Crystal & System & Method & Remark & Result \\
\hline
bare Co(0001) & W atom (bonded to 5 Cl, and to 4 Co of the surface) of intact adsorbed WCl5, coverage 1.19 per nm² & r2SCAN+rVV10 & - & min. W-Cl bond distance 2.34 Å; d$_{max}$(W–Cl) 2.52 Å; distance from W to the nearest surface Co atom 2.44 Å; length of the longest bond from tungsten to surface cobalt 3.01 Å; Δz above the uppermost heavy atom of the adsorbate-free surface 2.1 Å \\
Mo(110) slab with a p(2×1) array of O adatoms in threefold-coordinated hollows (½ monolayer) & W atom (in Cl4W; bonded to 4 Cl, and to 2 O of the surface) of reacted WCl5 (split into Cl4W (on Mo and O) and Cl (on Mo)), coverage 0.89 × 10¹⁴ cm⁻² & r2SCAN+rVV10 & other products may be lower & min. W-Cl bond distance 2.28 Å; d$_{max}$(W–Cl) 2.54 Å; distance from W to the nearest surface O atom 1.97 Å; length of the longest bond from tungsten to surface oxygen 2.11 Å; Δz above the uppermost heavy atom of the adsorbate-free surface 1.5 Å \\